Calculated properties

crystal; case; method; remark; decades of uptake selectivity, TiN(100) over SiO2, at 150 °C; decades of uptake selectivity, TiN(100) over SiO2, at 250 °C
adsorbate-free TiN(100) paired with non-crystalline SiO2 bearing 4.1 OH per square nanometre; "initial uptake of HfCl4 after the inhibitor (dimethylamino)trimethylsilane (100 Pa; a layer with a one-molecule gap in each cell wherever it stays), precursor pressure of 10 Pa"; transition-state theory on rev-vdW-DF2//r2SCAN+rVV10 (no better than guessing on published processes); "this method missed its lab check on sticking probabilities; first steps on ideal surfaces, not a film's selectivity; one patch of a glass that a learned potential made; the slab has a lower form; this approach missed its lab check on selectivity; uptake on SiO2 may be too high; uptake on TiN(100) may be too high"; 3.1; 3.4